Simulation summary

loss of Cl⁻ from GaHFCl on gas-phase electron attachment to leave neutral GaHF by ωB97M-V//ωB97X-D3(BJ) (remark: not checked against measurements) => thermodynamic threshold energy at 0 K 0.74 eV
gas-phase ion-pair formation e⁻ + PN → P⁻ + N⁺ + e⁻, parent molecule: phosphorus mononitride by PBE0-D3(BJ)//ωB97X-D3(BJ) (remark: not checked against measurements) => thermodynamic threshold energy at 0 K 19.83 eV